Calculated properties

Formula  Space group  Case  Method  Result
MgSc2Sn  P4/mmm  -  r²SCAN  mean density of states in a window of roughly ±0.2 eV centred on EF 1.003 states/eV per atom; average vF 2.789 10⁵ m/s; polycrystalline shear modulus in the Voigt-Reuss-Hill approximation 41.29 GPa; VRH Young's modulus 102.8 GPa; c11 117.8 GPa; c12 25.26 GPa
In4Sb2S3  P-3m1  -  TASK  mean density of states in a window of roughly ±0.2 eV centred on EF 0.292 states/eV per atom
Co2Al2Si  P-3m1  +2% [0001] uniaxial strain  HISS  mean density of states in a window of roughly ±0.2 eV centred on EF 0.380 states/eV per atom; energy difference ΔE with respect to the unstrained lattice 3.650 meV/atom; uniaxial stress (+ tensile, − compressive) 5.010 GPa
In2Ga2NSb3  P3m1  under +2.4% shear between [11-20] and [0001]  LDA  mean density of states in a window of roughly ±0.2 eV centred on EF 0.188 states/eV per atom; energy difference ΔE with respect to the unstrained lattice 1.049 meV/atom; shear stress 0.545 GPa